Computed values

With r2SCAN, we obtain for a Ga atom (neighbours O at 1.82, 1.84 and 1.92 Å; nearest metal Zn at 2.62 Å; 2.21 Å from the defect) with the most spin in its sphere at an O vacancy holding one H (charge 0; as H on metal; the missing O was bonded to 2 Ga and 2 Zn; nearest metals Zn at 1.4 Å, Ga at 1.9 Å, Ga at 2.3 Å, Zn at 2.6 Å and Zn at 3.0 Å) in a-InGaZnO (In:Ga:Zn = 1:1:4) (remark: a learned potential made the glass; this form is never the stable one in HSE06) a site-projected s spin magnetisation (PAW sphere) of 0.062 electrons, a l = 1 projected spin population in the atom's PAW augmentation sphere of 0.085 electrons and a d-projected spin population within the atomic PAW sphere of 0.014 electrons. With harmonic transition-state theory on optB88-vdW//rev-vdW-DF2, we obtain for the reaction Mo(N(CH3)2)4* → Mo(CH3NCH2)(N(CH3)2)3* + H* on Mo(110) precovered with 9.1 NH per nm² (simulation cell of 1.75 nm² in the surface plane) (remark: the same calculation in rev-vdW-DF2 missed its lab check on clean surfaces' barriers; the layer rearranges into a higher form than its reference, and a lower one may exist; may be too fast, as any rise to the separated fragments isn't counted) a log10(k1/s⁻¹), forward step, T = 200 °C of 7.9, a log10(k1/s⁻¹), forward step, T = 300 °C of 8.7, a log10(k1/s⁻¹), forward step, T = 400 °C of 9.3 and a log₁₀ of the reaction probability per gas-surface collision at 300 °C, without blocking by the layer of -4.0. Calculations on the etch step (*O)3SiF + SF4(g) → (*O)2SiF2 + *OSF3 (SF4 breaking the Si-O back bond) on α-cristobalite SiO2(101) with 4.9 single silanols per nm² (1.63 nm² cell) with HSE06-D3(BJ)//r2SCAN+rVV10 (remark: r2SCAN+rVV10 missed its lab check on barriers) yield a ΔE‡ relative to the adsorbed reactants of 1.45 eV, a barrier height relative to the separated reactants of 0.92 eV and a ΔE‡_rev of 0.30 eV. With HISS, we obtain for the oxygen vacancy complexed with 2 H in the vicinity of the interface of amorphous Al₂O₃ with bixbyite-type In₂O₃(001) (1.2 Å into the a-Al₂O₃ from interface 1) (remark: one site in one model; a lower structure may be missing; the passivant doesn't stay bonded at the defect; includes a wider rearrangement of the stack; its depth differs with its charge; not checked against measurements) a binding energy (positive if bound) relative to 2 free H atoms (Fermi level at the VBM of bixbyite In2O3) of 11.34 eV and a binding energy (positive if bound) relative to 2 free H atoms (Fermi level at mid-gap of bixbyite In2O3) of 7.79 eV. With r2SCAN, we obtain for an O atom (bonded to 1 In, 2 Ga and 1 Zn; 3.96 Å from the defect) at an O vacancy holding one H (charge +1; as H on metal; the missing O was bonded to 1 In and 2 Ga; nearest metals Ga at 1.9 Å, In at 2.0 Å, Ga at 2.9 Å, In at 3.1 Å and Zn at 3.3 Å) in a-InGaZnO (In:Ga:Zn = 1:2:1) (remark: not checked against measurements; a learned potential made the glass; includes a lasting rearrangement of the glass; without the cell's charged background, about 0.2 eV higher per unit of positive charge; with the core hole its sign may differ) an initial-state ΔBE(O 1s) vs. the O mean in the defect-free film of 0.01 eV and an initial-state O 1s core-level shift (CLS) from the same atom's binding energy in the pristine structure of 0.10 eV. Calculations on face-centred cubic iridium (111) with a thin melt-quenched IrO₂ cap layer (layer with 41 atoms nm⁻², mean of 2 structures, cell cross-section 102 Å²) with r2SCAN + Boltzmann transport (remark: this method missed its lab check; a learned potential made the layer) yield a degree of diffuse electron scattering, 1 - p (0 when purely specular) of 0.822 and a surface-scattering contribution to the resistivity–thickness product per surface, thick-film limit of 4.82 μΩ cm nm. With r2SCAN+rVV10, we obtain for BF₃ on (2×1) Si₀.₅Ge₀.₅(100) with the dimer dangling bonds saturated by chlorine, one Cl per dimer atom (intact molecule, surface coverage 0.82 nm^-2) (remark: one random arrangement of the alloy) a min. nonbonded d(B···Cl), B in adsorbate, Cl in surface of 3.01 Å and a largest change in d(B–F) from the free to the adsorbed molecule of 0.003 Å. With LAK + defect scattering theory, we obtain for the Ge_Si defect in TiSi₂ (Cmcm, No. 63) (Si 4c site with nearest-neighbor Si at 2.51 Å) (remark: not checked against measurements) an isotropic average of the dilute-limit defect resistivity per at.% of 0.581 μΩ cm per at.%. With r2SCAN on r2SCAN+rVV10 geometries, we obtain for an As atom (bonded to 3 Cu of the surface) of reacted AsCl3 (split into As (on Cu) and 3 × Cl (on Cu)) on bare Cu(111) slab (at a coverage of 1.14/nm²) (remark: other products may be lower) an atoms-in-molecules (AIM) charge on As in the ground state of -0.13 e, an As Bader charge (core-hole state, incl. hole charge) of -0.44 e and an increase in the adsorbate's Bader electron population with the core hole (an overestimate of the charge transfer) of 1.30. Calculations on the reaction GaCl3 → GaCl2* + Cl* on amorphous Al₂O₃ film surface with an areal OH density of 7.2/nm² (lateral cell area: 1.11 nm²) with HSE06-D3(BJ)//r2SCAN+rVV10 (remark: not checked against measurements; one patch of a glass that a learned potential made; other bonds change too; the slab has a lower form) yield an energy of the adsorbed products relative to the separated reactants of -1.92 eV. With r2SCAN+rVV10, we obtain for a single Ir adatom on W(110) under 1.5% of biaxial tension (remark: this method missed its lab check on metal adatoms) an adatom adsorption energy E_ads (gas-phase atom as zero, negative if bound) of -7.889 eV. With ωB97M-V//PBE0-D3(BJ), we obtain for the gas-phase reaction HfCl3(NHMe) → HfCl3 + NHMe (remark: not checked against measurements) a bond strength as the dissociation enthalpy at T = 298 K of 419.3 kJ mol⁻¹, a G(products) − G(reactants) at 298 K and 1 bar of 370 kJ mol⁻¹, a G(products) − G(reactants) at 500 K and 1 bar of 335 kJ mol⁻¹ and a G(products) − G(reactants) at 700 K and 1 bar of 302 kJ mol⁻¹. With HSE06, we obtain for interstitial F in α-SnO (P4/nmm) a r_min(F–Sn), charge state q = +1 of 1.94 Å and a r_min(F–Sn), charge state q = -1 of 2.40 Å. With r2SCAN+rVV10, we obtain for the removal of one surface atom as SiH(g) on 4H-SiC(0001), with one H on each top Si atom (0.98 nm² cell) (remark: not checked against measurements; an upper bound; on the hexagonally stacked one of this polytype's two terraces) a lowest removal energy found among the sites, with any ligands supplied by the surface of 9.99 eV. Calculations on an O vacancy in a stack of monoclinic ZrO2(010) between TiN(001) electrodes with 5.5 more O per nm² (9.3 Å from the electrode's outer plane at interface 1, in the monoclinic ZrO2, at a site bonded to 3 Zr, 9.2×10¹³ per cm²) with LAK (remark: one site in one model; a lone defect's would differ; not checked against measurements) yield an E_f at the electrode's EF (O₂ molecule reference) of 5.97 eV, a scavenging energy to move this site's O into the electrode (negative if favourable), on an inner site of the electrode's N, which is pushed towards the interface or into it of 5.28 eV, an O scavenging energy, site to pre-existing electrode N vacancy (negative if favorable) of 1.25 eV and a segregation energy of this site's O to the nearer interface (negative = segregation favored) of 4.11 eV. With r2SCAN+rVV10, we obtain for zb-Al₀.₇₅Sc₀.₂₅N:O (6.25% of anion sites) with compensating cation vacancies (2.08% of cation sites) (zero pressure, one Al₃₅Sc₁₂N₄₅O₃ SQS) a unit-cell volume per cation site of 22.60 Å3. Calculations on the gas-phase reaction SiH2I2 + HF → SiH2FI + HI with transition-state theory on CCSD(T)//PBE0-D3(BJ) (remark: not checked against measurements; the barrier from the reactants' complex may be much higher) yield a log10 of the reaction frequency per molecule (s⁻¹) in 100 Pa of co-reactant at 200 °C of -9.2, a log10 of the reaction frequency per molecule (s⁻¹) in 100 Pa of co-reactant at 300 °C of -7.0 and a log10 of the reaction frequency per molecule (s⁻¹) in 100 Pa of co-reactant at 400 °C of -5.5. With r2SCAN+rVV10, we obtain for Ti_6 cluster on monolayer MoS₂ (non-reacted adsorption configuration) (remark: this method missed its lab check; rests on an intact structure that is metastable against reacting with the surface) an energy of the heaped or upright form less the flat-lying form of 0.16 eV. Calculations on the gas-phase reaction CoCp(CO) + Si(OH)2(OSiH3)2 → CoH(OSi(OH)(OSiH3)2)Cp(CO) (second reactant: a molecular model of a geminal silanol; surface modeled: silica) with ωB97X-D3(BJ) yield a Co Hirshfeld charge (first reactant) of 0.15 e, a d(H–O) of the reacting bond in the second reactant of 0.96 Å and a Mayer bond order in reactant 2 of the H–O bond involved in the reaction of 0.93. With HISS, we obtain for a Si dangling bond (backed by three C) near the interface of SiO2 on the polar faces of 4H-SiC (0.8 Å into the 4H-SiC from interface 1, the Si face, (0001), of 4H-SiC against SiO2, total charge -1, reaction: Si-H + H in a bond of the channel → bare Si + H2) (remark: one path at one site in one model; the bonds that change differ from those named; an end point may not be fully relaxed; the path dips below its end; the same calculation in HSE06 missed its lab check) an energy of the final state relative to the neutral dangling bond alone, H2 in the gas and an electron at the conduction edge of 4H-SiC of -0.08 eV. With HSE06, we obtain for hydrogen interstitial close to the amorphous HfO₂/amorphous InGaZnO₄ interface (5.8 Å into the amorphous InGaZnO4 from interface 2, bonded to 1 O at charge +1, bonded to 1 O at charge -1, Fermi level at the VBM of amorphous InGaZnO4, against H2 molecules) (remark: one site in one model; not checked against measurements) a ΔEf, charge state +1 of -3.45 eV. With HSE06 on r2SCAN geometries, we obtain for a Zn atom (bonded to 4 O; 2.61 Å from the defect) at interstitial H (charge -1; as a hydroxyl; nearest metals Zn at 2.4 Å, Zn at 2.6 Å, Ga at 2.7 Å, In at 2.8 Å and In at 2.8 Å) in a-InGaZnO (In:Ga:Zn = 4:2:3) (remark: such values missed their lab check; a learned potential made the glass; metals trap two of the electrons, and in HSE06 such forms are almost never as stable as charge +1) a zinc-67 quadrupolar coupling C_Q of 21.8 MHz. Calculations on a Zn atom (bonded to 4 O; 3.91 Å from the defect) at an O vacancy (charge 0; the missing O was bonded to 2 In, 1 Ga and 1 Zn; nearest metals Ga at 2.0 Å, Zn at 2.5 Å, In at 2.6 Å, In at 2.9 Å and Zn at 3.3 Å) in amorphous InGaZnO₄ with a low mass density of 4.75 g cm⁻³ with LAK on r2SCAN geometries (remark: such values missed their lab check; a learned potential made the glass) yield a zinc-67 quadrupolar coupling C_Q of 23.2 MHz. With optB88-vdW//rev-vdW-DF2, we obtain for the reaction RhF5* + AlH3F* → RhHF5* + AlH2F* on Rh(111) (remark: this method puts whole depositions too far uphill; a bond is so stretched that an adsorbate may be little more than its pieces) a reaction energy at infinite separation of the adsorbed species of 0.83 eV. With rev-vdW-DF2, we obtain for CH₂C(CH₂)CH₂O* → TMM* + O* on the Ru(0001) surface (tmm: trimethylenemethane) (remark: not checked against measurements) a reaction energy at infinite separation of the adsorbed species of -1.19 eV. With TASK, we obtain for oxygen interstitial close to the amorphous HfO₂/amorphous SiO₂ interface (1.8 Å into the amorphous HfO2 from interface 2, bonded to 4 Hf at charge +2, bonded to 2 Hf + 1 Si at charge -2) (remark: one site in one model; a metastable level in HSE06; includes a wider rearrangement of the stack; the defect moves or rebonds away from this site; not converged with the cell's size; its depth differs with its charge; the same calculation in HSE06 missed its lab check) a Fermi level above the amorphous HfO₂ VBM at which charge states -1 and -2 have equal formation energy of 0.93 eV. With ωB97M-V without VV10//ωB97X-D3(BJ), we obtain for gaseous SiCl2(SMe2) (name: dichloro(dimethyl sulfide)silicon) (remark: not checked against measurements) a mean static electronic polarizability ⟨α⟩ of 16.2 Å3. With ωB97M-V/C-PCM//B3LYP-D4, we obtain for the aqueous cleavage of the Si-C bond of Si(OH)3-C2H5 (a cluster model of a low-k film, as made or after a plasma) by water (3 further explicit waters, in pure water, dissociative path) (remark: this method missed its lab check) an overall free-energy barrier ΔG‡ (25 °C, largest climb from the reactants or any earlier minimum) of 210.6 kJ mol⁻¹ and a log10 of the pseudo-first-order Eyring rate constant per bond in s⁻¹ at 25 °C in pure water of -24.1. Calculations on zinc blende Al0.67Sc0.33N with Zn on 6.25% of the cation sites and compensating vacancies on 2.08% of the N sites (stress-free, one quasi-random Al29Sc16Zn3N47 cell) with LDA (remark: the same calculation in HSE06 missed its lab check) yield a calculated Eg (counting any defect levels) of 0.70 eV. Calculations on gaseous AlH3 (name: aluminium trihydride) with ωB97M-V//ωB97X-D3(BJ) yield a H 1s contribution to the hole orbital after ionisation without geometry relaxation of 71 %, an Al 3p contribution to the hole orbital after ionisation without geometry relaxation of 25 %, a share of the vertical-ionization hole orbital not accounted for by the isolated atoms' occupied shells of 4 % and an RMS radius of the orbital vacated by vertical ionization of 1.6 Å. With LAK on r2SCAN geometries, we obtain for InGaZnO₄:Ce (R3m, 25% substitution on the In site, [Ce] = 3.1×10²¹ cm⁻³) (gallium and zinc occupying different crystal layers, neutral dopant superlattice, r2SCAN cell parameters of the undoped host, SOC excluded) (remark: not checked against measurements; dopant states pin the Fermi level, so the carrier count is an estimate) a mean energy of the second-lowest majority-spin Ce f level in the conduction band (above the valence band edge) of 4.43 eV, a bottom of the second-lowest majority-spin Ce f level in the conduction band (above the valence band edge) of 4.31 eV, a top of the second-lowest majority-spin Ce f level in the conduction band (above the valence band edge) of 4.48 eV, a filling of the second-lowest majority-spin Ce f level in the conduction band of 0.0 % and a share on Ce of the second-lowest majority-spin Ce f level in the conduction band of 83 %. With r2SCAN-D4//ωB97X-D3(BJ), we obtain for ion-pair production in the gas phase (e + GaBr₃(CO) → GaBr₂(CO)⁺ + Br⁻ + e) (remark: not checked against measurements) a thermodynamic threshold energy at 0 K of 7.63 eV.